Computed values

YAl₂InO₆ (space group R-3) / r2SCAN (remark: doubtful) / harmonic mean of the directional hole effective masses 4.418 m₀
InGeSbI₆ (space group P312) / r2SCAN / harmonic mean of the directional hole effective masses 0.292 m₀
ScPb₂TaO₆ (space group Amm2) / PBEsol / harmonic mean of the directional hole effective masses 0.570 m₀ / Hill shear modulus 53.33 GPa / E_Hill 139.5 GPa / ν_VRH 0.308 / longitudinal sound velocity v_l (polycrystalline) 4.628 km s⁻¹
Cs₂Li₂PtO₄ (space group C2/m) / r²SCAN+D3(BJ)-ATM (remark: doubtful) / harmonic mean of the directional hole effective masses 2.645 m₀
FrCdCl₃ (space group P6₃/mmc) / r²SCAN+SOC (remark: doubtful) / harmonic mean of the directional hole effective masses 1.548 m₀
Li6AsO5I (space group F-43m) / vdW-DF2 (remark: doubtful) / harmonic mean of the directional hole effective masses 3.041 m₀
Al₅PSb₄ (space group R3m) / PBEsol (remark: doubtful: the gap is so narrow that the bands may be inverted) / harmonic mean of the directional hole effective masses 0.196 m₀
Al₃In₃P₄As₂ (space group P3m1) / PBEsol / harmonic mean of the directional hole effective masses 0.222 m₀ / Hill shear modulus 35.74 GPa / E_Hill 91.84 GPa / elastic tensor component C11 125.3 GPa / elastic tensor component C12 47.00 GPa
BiAsS₃ (space group Pmn2₁) / LDA / harmonic mean of the directional hole effective masses 0.837 m₀
Na₂InYIBr₅ (space group P1) / PBEsol (remark: doubtful) / harmonic mean of the directional hole effective masses 3.465 m₀
SnZrI4Cl2 (space group P-1) / PBEsol / harmonic mean of the directional hole effective masses 0.618 m₀ / Hill shear modulus 8.22 GPa / E_Hill 20.48 GPa / highest phonon frequency at q = 0 for the cell used in the calculation 267.4 1/cm / E_mix (ref. SnZrCl₆ and SnZrI₆, both R-3) 18.39 meV atom⁻¹ / ν_VRH 0.246
BaAlSnH (space group P3m1) / PBEsol (remark: doubtful: two programs disagree under PBEsol) / harmonic mean of the directional hole effective masses 0.417 m₀
Mg5S2Te3 (space group I-4m2) / PBEsol (remark: doubtful) / harmonic mean of the directional hole effective masses 0.529 m₀
LiGaSeS (space group I2₁2₁2₁) / PBEsol / harmonic mean of the directional hole effective masses 0.511 m₀ / Hill shear modulus 19.53 GPa / E_Hill 50.80 GPa / highest phonon frequency at q = 0 for the cell used in the calculation 371.9 1/cm / E_mix (ref. LiGaS₂ and LiGaSe₂, both I-42d) 3.858 meV atom⁻¹ / ν_VRH 0.300
RbCs4F5 (space group C2/m) / r²SCAN+rVV10 (remark: doubtful) / harmonic mean of the directional hole effective masses 2.225 m₀
Mg6TeS5 (space group Cm) / rVV10 (remark: doubtful) / harmonic mean of the directional hole effective masses 0.696 m₀
BaCa₂Bi₂ (space group P-3m1) / GLLB-SC / harmonic mean of the directional hole effective masses 0.393 m₀
Sn₄HfS₄Se₆ (space group P3m1) / MGGAC / harmonic mean of the directional hole effective masses 0.796 m₀
Zn7Se6Te (space group Imm2) / PBEsol+D3(BJ) / harmonic mean of the directional hole effective masses 0.281 m₀
AcScSO₆ (space group P312) / r²SCAN+D3(BJ) / harmonic mean of the directional hole effective masses 1.236 m₀
Ge4S2SeTe (space group Cm) / PBEsol (remark: doubtful: the gap is so narrow that the bands may be inverted) / harmonic mean of the directional hole effective masses 0.415 m₀
V₄I₃Br₅ (space group Cm) / r²SCAN+rVV10 (remark: not the ground state; doubtful) / harmonic mean of the directional hole effective masses 4.007 m₀
Hf₂TeSe₄S₂ (space group C2) / r²SCAN+rVV10 (remark: doubtful) / harmonic mean of the directional hole effective masses 0.511 m₀
InGa₂Sb₂As (space group Imm2) / r2SCAN (remark: doubtful: the gap is so narrow that the bands may be inverted) / harmonic mean of the directional hole effective masses 0.050 m₀